{"formula": "O vacancy with 2 neighboring O replaced by 2 N, near the a-Al2O3/a-In3GaZn2O8 interface", "case": "z = 0.4 Å into amorphous Al2O3, with z = 0 at interface 1", "xc": "TASK", "remark": "one site in one model; shallow levels aren't counted", "stable defect charge at E_F − E_V = 0, with E_V that of a-In3GaZn2O8 [e]": 1, "most stable charge state when E_F lies at the CBM of a-In3GaZn2O8 [e]": 0.00}